low-density amorphous structure of InGaZnO4 at 5.53 grams per cubic centimetre, In atom (bonded to 5 O at 2.06 to 2.26 Å), defect-free, quenched sample 1; HSE06 on r2SCAN geometries (remark: such values missed their lab check, which had only other elements; a learned potential made the glass); ¹¹⁵In nuclear quadrupole coupling constant (C_Q) -160 MHz